Calculations on the nearest metal to an H on metal at an O vacancy holding one H (charge -1; with two electrons trapped on metals) in low-density a-InGaZnO₄ model with ρ = 4.75 g·cm⁻³ with r²SCAN (remark: such values missed their lab check, which had only other elements; a learned potential made the glass; some sites may ionize in a larger cell; some sites aren't minima in HSE06; most sites are probably less stable than at charge +1) yield a ¹¹⁵In C_Q magnitude (mean of 4 In sites) of 240 MHz, a magnitude of the ¹¹⁵In NQCC C_Q, lowest of 4 In-occupied sites of 86 MHz, a maximum magnitude of the ¹¹⁵In quadrupolar coupling constant C_Q over 4 In sites of 418 MHz and a spread (1 s.d.) in the absolute value of the nuclear quadrupole coupling constant C_Q of ¹¹⁵In among 4 sites where the atom is indium of 156 MHz.

With HSE06 on r2SCAN geometries, we obtain for a metal with a share of the trapped electrons at an O vacancy holding one H (charge -1; with two electrons trapped on metals) in amorphous In-Ga-Zn oxide (In:Ga:Zn = 3:1:1) (remark: such values missed their lab check, which had only other elements; a learned potential made the glass; most sites may ionize in a larger cell; some sites include a lasting rearrangement of the glass; most sites are probably less stable than at charge +1) a ¹¹⁵In C_Q magnitude (mean of 10 In sites) of 263 MHz, a magnitude of the ¹¹⁵In NQCC C_Q, lowest of 10 In-occupied sites of 182 MHz, a maximum magnitude of the ¹¹⁵In quadrupolar coupling constant C_Q over 10 In sites of 343 MHz and a spread (1 s.d.) in the absolute value of the nuclear quadrupole coupling constant C_Q of ¹¹⁵In among 10 sites where the atom is indium of 49 MHz.